Calculated properties

hexagonal zinc metatitanate / DFT-r2SCAN / electron band mass 3.66 m_0
Ho2Mn2O7 pyrochlore / r²SCAN+rVV10 / electron band mass 1.11 m_0